According to r2SCAN+U, Mg8Mn3O11 in R-3m, #166 has a Mg RMS displacement per axis at 298 K of 0.066 Å, a Mn RMS displacement per axis at 298 K of 0.070 Å and an O RMS displacement per axis at 298 K of 0.067 Å.
According to r2SCAN meta-GGA, Ca2CuZn2As3 in P63/mmc has a Ca RMS displacement per axis at 298 K of 0.096 Å, a Cu RMS displacement per axis at 298 K of 0.098 Å, a Zn RMS displacement per axis at 298 K of 0.105 Å and an As RMS displacement per axis at 298 K of 0.087 Å.
At the r2SCAN meta-GGA level, MnV3S8 in P63mc, #186 shows a Mn RMS displacement per axis at 298 K of 0.084 Å, a V RMS displacement per axis at 298 K of 0.090 Å and a S RMS displacement per axis at 298 K of 0.089 Å.
According to r2SCAN+rVV10, ordered Ba0.75Sr0.25S in Cmmm, #65 has a Ba RMS displacement per axis at 298 K of 0.096 Å, a Sr RMS displacement per axis at 298 K of 0.100 Å and a S RMS displacement per axis at 298 K of 0.102 Å.
At the r2SCAN meta-GGA level, Cu2BeGeSe4 in I-42m shows a Cu RMS displacement per axis at 298 K of 0.119 Å, a Be RMS displacement per axis at 298 K of 0.105 Å, a Ge RMS displacement per axis at 298 K of 0.087 Å and a Se RMS displacement per axis at 298 K of 0.091 Å.
According to r2SCAN+rVV10, Ba3OTe2 in Pnma, #62 has a Ba RMS displacement per axis at 298 K of 0.112 Å, an O RMS displacement per axis at 298 K of 0.117 Å and a Te RMS displacement per axis at 298 K of 0.116 Å.
According to r2SCAN+U+rVV10, Cs3MnCl5 in I4/mcm, #140 has a Cs RMS displacement per axis at 298 K of 0.165 Å, a Mn RMS displacement per axis at 298 K of 0.151 Å and a Cl RMS displacement per axis at 298 K of 0.183 Å.
At the r2SCAN meta-GGA level, Zr2CN in P4/mmm, #123 shows a Zr RMS displacement per axis at 298 K of 0.053 Å, a C RMS displacement per axis at 298 K of 0.060 Å and a N RMS displacement per axis at 298 K of 0.062 Å.
According to r2SCAN meta-GGA, Ta3S2 in Aem2, #39 has a Ta RMS displacement per axis at 298 K of 0.057 Å and a S RMS displacement per axis at 298 K of 0.068 Å.
According to r2SCAN meta-GGA, K6CdO4 in P63mc has a K RMS displacement per axis at 298 K of 0.136 Å, a Cd RMS displacement per axis at 298 K of 0.101 Å and an O RMS displacement per axis at 298 K of 0.125 Å.
At the r2SCAN+rVV10 level, CaBi2Se4 in R-3m shows a Ca RMS displacement per axis at 298 K of 0.104 Å, a Bi RMS displacement per axis at 298 K of 0.110 Å and a Se RMS displacement per axis at 298 K of 0.105 Å.
According to r2SCAN+rVV10, spinel Lu2CdSe4 has a Lu RMS displacement per axis at 298 K of 0.106 Å, a Cd RMS displacement per axis at 298 K of 0.116 Å and a Se RMS displacement per axis at 298 K of 0.103 Å.
According to r2SCAN meta-GGA, tetragonal BaNi2As2 in I4/mmm, #139 has a Ba RMS displacement per axis at 298 K of 0.103 Å, a Ni RMS displacement per axis at 298 K of 0.118 Å and an As RMS displacement per axis at 298 K of 0.108 Å.
According to r2SCAN meta-GGA, K2Na(NH2)3 in P42/m has a K RMS displacement per axis at 298 K of 0.167 Å, a Na RMS displacement per axis at 298 K of 0.152 Å, a N RMS displacement per axis at 298 K of 0.166 Å and a H RMS displacement per axis at 298 K of 0.249 Å.
According to r2SCAN+U, Y2CoTiO6 in P21/c, #14 has an Y RMS displacement per axis at 298 K of 0.070 Å, a Co RMS displacement per axis at 298 K of 0.066 Å, a Ti RMS displacement per axis at 298 K of 0.063 Å and an O RMS displacement per axis at 298 K of 0.077 Å.
At the r2SCAN+rVV10 level, Al2Te5 in C2/m shows an Al RMS displacement per axis at 298 K of 0.129 Å and a Te RMS displacement per axis at 298 K of 0.130 Å.
At the r2SCAN meta-GGA level, chalcopyrite-type CuPN2 shows a Cu RMS displacement per axis at 298 K of 0.091 Å, a P RMS displacement per axis at 298 K of 0.052 Å and a N RMS displacement per axis at 298 K of 0.063 Å.
According to r2SCAN+U, Ag2NiF4 in Pbam, #55 has an Ag RMS displacement per axis at 298 K of 0.129 Å, a Ni RMS displacement per axis at 298 K of 0.094 Å and a F RMS displacement per axis at 298 K of 0.122 Å.
At the r2SCAN+U level, Ca3Ni2O7 in Cmc21 shows a Ca RMS displacement per axis at 298 K of 0.084 Å, a Ni RMS displacement per axis at 298 K of 0.060 Å and an O RMS displacement per axis at 298 K of 0.089 Å.
According to r2SCAN+U, Ba3Nb2VO9 in P-3m1, #164 has a Ba RMS displacement per axis at 298 K of 0.075 Å, a Nb RMS displacement per axis at 298 K of 0.054 Å, a V RMS displacement per axis at 298 K of 0.057 Å and an O RMS displacement per axis at 298 K of 0.079 Å.
According to r2SCAN meta-GGA, Zn2InSbO6 in R3, #146 has a Zn RMS displacement per axis at 298 K of 0.084 Å, an In RMS displacement per axis at 298 K of 0.064 Å, a Sb RMS displacement per axis at 298 K of 0.056 Å and an O RMS displacement per axis at 298 K of 0.079 Å.
At the r2SCAN meta-GGA level, MnAlSi in I4mm, #107 shows a Mn RMS displacement per axis at 298 K of 0.050 Å, an Al RMS displacement per axis at 298 K of 0.063 Å and a Si RMS displacement per axis at 298 K of 0.062 Å.
At the r2SCAN meta-GGA level, YZnSn in P63/mmc, #194 shows an Y RMS displacement per axis at 298 K of 0.086 Å, a Zn RMS displacement per axis at 298 K of 0.100 Å and a Sn RMS displacement per axis at 298 K of 0.082 Å.
At the r2SCAN+rVV10 level, Cu2MoS4 in P-42m, #111 shows a Cu RMS displacement per axis at 298 K of 0.123 Å, a Mo RMS displacement per axis at 298 K of 0.094 Å and a S RMS displacement per axis at 298 K of 0.115 Å.
According to r2SCAN meta-GGA, CaPdIn in Pnma has a Ca RMS displacement per axis at 298 K of 0.109 Å, a Pd RMS displacement per axis at 298 K of 0.107 Å and an In RMS displacement per axis at 298 K of 0.100 Å.
At the r2SCAN+rVV10 level, Li2CeBr6 in P-31m shows a Li RMS displacement per axis at 298 K of 0.202 Å, a Ce RMS displacement per axis at 298 K of 0.133 Å and a Br RMS displacement per axis at 298 K of 0.155 Å.
At the r2SCAN meta-GGA level, ordered Cd0.2Zn0.8Se in R3m, #160 shows a Cd RMS displacement per axis at 298 K of 0.139 Å, a Zn RMS displacement per axis at 298 K of 0.116 Å and a Se RMS displacement per axis at 298 K of 0.104 Å.
According to r2SCAN meta-GGA, Sr2CuGaO3S in P4/nmm, #129 has a Sr RMS displacement per axis at 298 K of 0.077 Å, a Cu RMS displacement per axis at 298 K of 0.126 Å, a Ga RMS displacement per axis at 298 K of 0.064 Å, an O RMS displacement per axis at 298 K of 0.087 Å and a S RMS displacement per axis at 298 K of 0.085 Å.
According to r2SCAN meta-GGA, aragonite-type PbCO3 has a Pb RMS displacement per axis at 298 K of 0.116 Å, a C RMS displacement per axis at 298 K of 0.105 Å and an O RMS displacement per axis at 298 K of 0.136 Å.
At the r2SCAN+rVV10 level, zinc-blende MgTe shows a Mg RMS displacement per axis at 298 K of 0.142 Å and a Te RMS displacement per axis at 298 K of 0.131 Å.
At the r2SCAN+rVV10 level, AgInTeSe in Cc, #9 shows an Ag RMS displacement per axis at 298 K of 0.199 Å, an In RMS displacement per axis at 298 K of 0.141 Å, a Te RMS displacement per axis at 298 K of 0.145 Å and a Se RMS displacement per axis at 298 K of 0.145 Å.
At the r2SCAN meta-GGA level, BaSr2TiO5 in Immm shows a Ba RMS displacement per axis at 298 K of 0.098 Å, a Sr RMS displacement per axis at 298 K of 0.073 Å, a Ti RMS displacement per axis at 298 K of 0.069 Å and an O RMS displacement per axis at 298 K of 0.089 Å.